Calculated properties

With r²SCAN+D3(BJ), we obtain for an atomically thin sheet of CdI2-type magnesium iodide (2 layers) an EA of 2.5 eV.
Calculations on the (100) In<sub>3</sub>P<sub>2</sub>As surface (space group No. 119) (8.5 Å film) with DFT (PBE) yield an EA of 4.1 eV.
With HSE06@PBE, we obtain for the (010) In<sub>2</sub>AlAsSb<sub>2</sub> surface (space group No. 44) (19.8 Å film) an EA of 4.0 eV.
With DFT-LDA, we obtain for an atomically thin sheet of GeCrTe<sub>3</sub> (space group No. 148) (1 layer) an EA of 4.9 eV.
Calculations on the (10-10) 2H-germanium carbide surface (8.4 Å film, hydrogen-capped) with DFT (PBEsol) yield an EA of 1.8 eV.
With DFT (PBE), we obtain for the (001) FePtSi<sub>2</sub> surface (space group No. 4) (4.7 Å film) (remark: doubtful) an EA of 5.1 eV.
With HSE06 hybrid DFT, we obtain for the (001) surface plane of CaMoO<sub>4</sub> (calcium molybdate) (space group No. 88) (11.1 Å film) an EA of 3.6 eV.
With DFT (PBE), we obtain for the (100) ordered MgS<sub>0.6</sub>Te<sub>0.4</sub> surface (space group No. 119) (8.6 Å film) an EA of 3.3 eV.
With HSE06 hybrid DFT, we obtain for the (010) surface of Ge2BiSbTe5 (space group Cm) (9.2 Å film) (remark: doubtful: differences from other cells or methods may come from unequal k-meshes, smearings or other settings) an EA of 4.6 eV.
Calculations on an atomically thin sheet of TiSnPtSe<sub>6</sub> (space group No. 8) (2 layers) with PBE+D3(BJ) yield an EA of 4.9 eV.
With r2SCAN meta-GGA, we obtain for the (010) surface of Na3ScCl6 (space group P21/c) (10.8 Å film) an EA of 3.6 eV.
With DFT (PBE), we obtain for the (100) wurtzite-derived zinc silicon nitride surface (7.9 Å film) an EA of 3.6 eV.
Calculations on the (0001) beta-silicon nitride surface (4.4 Å film) with DFT (PBE) yield an EA of 4.6 eV. Measurements on Si3N4 (amorphous) find an electron affinity of 2.1 eV.
With WC, we obtain for a sheet of MoTe2 an EA of 4.0 eV.
Calculations on a sheet of WSe2 with revTPSS yield an EA of 3.5 eV.
With DFT (PBEsol), we obtain for an atomically thin sheet of ZrNBr (zirconium nitride bromide) an EA of 4.6 eV.
Calculations on the (010) Li<sub>2</sub>AgCl<sub>3</sub> surface (space group No. 71) (13.1 Å film) with r2SCAN meta-GGA yield an EA of 2.3 eV.
With HSEsol, we obtain for the (11-20) surface of NaYbS2 (space group R-3m) (3.9 Å film) (remark: 4f levels left out) an EA of 2.5 eV.
With DFT (PBEsol), we obtain for the (010) surface of SnSi2Ge3 (space group Imm2) (12.1 Å film, hydrogen-capped) an EA of 3.6 eV.
Calculations on the (11-20) ordered Ga<sub>0.5</sub>Al<sub>0.5</sub>As<sub>0.5</sub>Sb<sub>0.5</sub> surface (space group No. 156) (8.4 Å film) with DFT (PBEsol) yield an EA of 4.1 eV.
Calculations on the (010) surface of HfZrO4 (space group Pmmn) (5.4 Å film) with DFT (PBEsol) yield an EA of 2.2 eV.
Calculations on an atomically thin sheet of NiPS<sub>3</sub> (nickel phosphorus trisulfide) (space group No. 12) (1 layer) with r2SCAN meta-GGA (remark: not the ground state) yield an EA of 4.8 eV.
Calculations on the (0001) surface of alpha-quartz SiO2 (space group P3221) (9.1 Å film) with HSE06@PBE yield an EA of 4.1 eV. Experimentally, SiO2 (amorphous) has an electron affinity of 0.9 eV (300 K, approximate).
With HSE06@PBE, we obtain for the (10-11) surface of CaAl2Si2-type BaCd2As2 (space group P-3m1) (10.4 Å film) an EA of 3.8 eV.
With DFT (PBE), we obtain for the (11-20) surface of wurtzite MgO (space group P63mc) (8.3 Å film) an EA of 2.6 eV. Measurements on MgO (Fm-3m) find an electron affinity of 1 eV.
With DFT (PBEsol), we obtain for an atomically thin sheet of GaAlO<sub>3</sub> (remark: doubtful) an EA of 7.0 eV.
With DFT (PBEsol), we obtain for the (11-20) Zn<sub>3</sub>S<sub>2</sub>Se surface (space group No. 156) (3.9 Å film) an EA of 3.3 eV.
Calculations on an atomically thin sheet of ordered W<sub>0.5</sub>Mo<sub>0.5</sub>STe (space group No. 8) (2 layers) with HSE06@PBE (remark: doubtful) yield an EA of 2.9 eV.
Calculations on an atomically thin sheet of Sb<sub>2</sub>As<sub>2</sub>P<sub>3</sub>I<sub>3</sub> with HSE06@PBE (remark: doubtful) yield an EA of 5.2 eV.
With DFT (PBEsol), we obtain for the (010) ordered Ga<sub>0.5</sub>Al<sub>0.5</sub>As surface (space group No. 8) (10.1 Å film) an EA of 4.5 eV.
With HSE03, we obtain for the (111) cuprite cuprous oxide surface (9.8 Å film) an EA of 3.9 eV. In experiments on Cu2O (cuprite, Pn-3m), the electron affinity is 3.3 eV (approximate).
Calculations on an atomically thin sheet of ordered In<sub>0.5</sub>Ga<sub>0.5</sub>Te with HSE06@PBE (remark: doubtful) yield an EA of 3.8 eV.